With HSE06, we obtain for Cr on Zr's site in ZrSiO4 (space group I41/amd) a distance from the Cr atom to its nearest neighbour, O (charge +1) of 1.93 Å, a displacement of the Cr atom from the lattice site (charge +1) of 0.25 Å, a distance from the Cr atom to its nearest neighbour, O (charge 0) of 1.94 Å, a displacement of the Cr atom from the lattice site (charge 0) of 0.23 Å, a distance from the Cr atom to its nearest neighbour, O (charge -1) of 1.98 Å and a displacement of the Cr atom from the lattice site (charge -1) of 0.39 Å.